crystal & space group & system & functional & remark & result \\
\hline
Al1 Cu1 Pt2 & I4/mmm & (100) face, 9.9 Å film & r2SCAN+SOC & - & electronic density of states near the Fermi level (within about 0.2 eV) 0.341 states/eV per atom \\
U3H2O10 & P-1 & F substituting for O (site 5 of 5), 1 in 20 & HSE06 & - & theoretical HOMO-LUMO energy gap ΔE$_{HL}$ 2.370 eV; cell spin magnetic moment 1 μ_B; largest on-site spin moment 1.059 μ_B \\
Au1 Hg1 Rb1 S2 & P$\bar{1}$ & - & optB88-vdW & - & theoretical largest energy gap near the Fermi level 1.465 eV; theoretical HOMO-LUMO energy gap ΔE$_{HL}$ 1.465 eV \\
Ga1 In1 S3 & P6$_{1}$ & Cd replacing In, 1 in 6 & PBEsol+D3(BJ) & doubtful: it includes the strain energy of another functional's geometry & ΔE$_{sub}$ 1.5 eV \\
Ag2 S2 Sc1 Se4 Sr2 Y1 & C2/m & - & HSE06 & doubtful: it includes the strain energy of another functional's geometry & enthalpy of mixing ΔH$_{mix}$ from the Cmcm end members SrYAgSSe$_{2}$ and SrScAgSSe$_{2}$ 1.343 meV atom⁻¹ \\
La2Pd4InAl3 & C222 & - & r2SCAN-L & - & electronic density of states near the Fermi level (within about 0.4 eV) 0.674 states/eV per atom \\
1:2 ordered perovskite Ba$_{3}$CaTa$_{2}$O$_{9}$ & - & - & B1WC & - & theoretical largest energy gap near the Fermi level 4.706 eV; theoretical HOMO-LUMO energy gap ΔE$_{HL}$ 4.706 eV \\
KLi2As & R-3m & - & rev-vdW-DF2 & - & theoretical direct band gap 0.377 eV \\